## In-Ga-O in the amorphous phase (In:Ga at. ratio 3:1), Ga atom (bonded to 4 O; 3.10 Å from the defect) at interstitial H (charge +1; as a hydroxyl; nearest metals In at 2.7 Å, In at 2.7 Å, In at 2.8 Å, Ga at 3.1 Å and In at 3.5 Å)
r²SCAN results
remark: not checked against measurements; a learned potential made the glass; without the cell's charged background, about 0.2 eV higher per unit of positive charge; with the core hole its sign may differ
initial-state Ga 1s core-level shift (CLS) from the mean Ga binding energy in the defect-free film: -0.22 eV
initial-state chemical shift of the Ga 1s XPS binding energy from the same atom's defect-free value: 0.08 eV

## clean Mo(110) surface, band of the symmetric Mo-F stretch of F bonded to three Mo (2 modes per cell) at the reacting site before the step WF4* → WF3* + F* (earlier: WF6 dissociates at its bond to F, then the fragment gives F to the face), 1.1 nm² cell
GGA-PBEsol results
remark: such values missed their lab check in r2SCAN+rVV10
intensity-weighted band centre (harmonic): 410 1/cm

## Ga-Zn-O in the amorphous phase (Ga:Zn at. ratio 1:1), O atom (bonded to 1 Ga and 2 Zn; 3.24 Å from the defect) at an O vacancy holding one H (charge +1; as H on metal; the missing O was bonded to 1 Ga and 3 Zn; nearest metals Ga at 1.9 Å, Zn at 2.1 Å, Zn at 2.7 Å, Ga at 2.8 Å and Zn at 3.1 Å)
HSE06 on r2SCAN geometries results
remark: such values missed their lab check; a learned potential made the glass
¹⁷O NMR quadrupolar coupling parameter C_Q: 5.55 MHz

## polar orthorhombic ZrO2 (space group Pca2_1) with 6.25% of the cations replaced by V and 3.12% of the anions replaced by N, stress-free, one quasi-random Zr30V2O62N2 cell, single domain, axis 1 the long one and 3 along the polarization as counted from fluorite
r²SCAN results
remark: not checked against measurements; functionals disagree widely
e33: -1.59 C m⁻²

## zinc-blende gallium monoarsenide in #216, Pt interstitial (Pt_i), charge +1, spin 1/2, about C1 symmetry, nucleus: As with 4 Ga at 2.45 to 2.46 Å, 3.77 Å from the atom with the most spin
r2SCAN on HSE06 geometries results
net spin within the atom's Voronoi cell: 0.017 electrons

## CoH(PF3)2* → Co(PF3)2* + H* on Co/Si-terminated CoSi2(110)
rev-vdW-DF2 results
Co-H separation at the saddle point for the dissociating bond: 2.39 Å
abs(ν_imag) at the TS, rigid slab: 479 1/cm
net adsorbate charge at the transition state from Bader analysis: -0.54 e
ΔZPE‡ (forward): -0.05 eV

## breaking of the Sc-O bond by aqueous F⁻ in scandium silicate modeled as the cluster Sc(OH)2(H2O)-OSi(OH)3, 3 further explicit waters, etchant at 1 mol/L, an alternative to the lowest path found, a path on which the metal first binds the new group
r2SCAN-D4/SMD//B3LYP-D4 results
remark: this method missed its lab check; the metal has fewer neighbors than in many solids, so may react far more easily than its film; the metal may hold too few waters; ωB97M-V's barriers on metals are below measured ones; forms with a further bridge, which can be much lower, were left out
Δ‡G at 25 °C (greatest increase from the reactants or any preceding local minimum): 42.4 kJ/mol

## CH3CH2I adsorbate on Rh(111) with a preadsorbed Me-amd density of 2.5 nm⁻², 1.57 nm² cell, Me-amd: N,N'-dimethylacetamidinate
rev-vdW-DF2 results
nearest surface Rh distance from adsorbate I: 2.69 Å
longest carbon-hydrogen bond length in the adsorbate: 1.11 Å
C–C bond distance in the adsorbate: 1.51 Å
d(C–I) in the adsorbate: 2.30 Å

## bare zinc-blende ZnS(110), surface Zn atom (bonded to 3 S, and to O of the adsorbate; 0.3 Å below the adsorbate-free surface's top heavy atom) beside intact adsorbed acetic acid, coverage 0.82 per nm²
HSE06 ΔSCF on r2SCAN+rVV10 geometries results
remark: its lab check passed, but had no case like this; its calibration, in a metal, may not carry over
Zn 2p3/2 core ionization energy (relative to the vacuum level of the surface with no adsorbate, calibrated using one experimental peak): 1027.16 eV

## In-Zn-O in the amorphous phase (In:Zn at. ratio 5:1), In atom (bonded to 5 O at 2.06 to 2.18 Å), defect-free, quenched sample 6
r2SCAN with semicore states results
remark: such values missed their lab check, which had only other elements; a learned potential made the glass
C_Q (e²qQ/h) of ¹¹⁵In: 126 MHz

## P_Si near the SiO2/Si3N4 interface, 0.9 Å into the amorphous SiO2 from interface 2, at a site bonded to 1 N + 3 O
HSE06 results
remark: one site in one model
net spin polarization N↑ − N↓ in charge state -1: 0.00 Bohr magnetons
P–O bond length, the shortest bond of the P atom, in charge state -1: 1.619 Å
IAO charge of the P atom, charge state -1: 1.21 e

## (110)-oriented silicon with hydrogen surface termination outside the reaction site, band of the antisymmetric deformation of GeH3 bonded to Ge (mixed with the antisymmetric deformation of GeH3 bonded to Si; 2 modes per cell) at the reacting site after the step Ge2H6(g) → GeH3* + GeH3* (at two bonded surface atoms (bare Si and bare Ge)), 1.3 nm² cell
r2SCAN+rVV10 results
remark: the product may have lower forms
intensity-weighted band centre (harmonic): 869 1/cm
ω_harm (D in place of H): 618 1/cm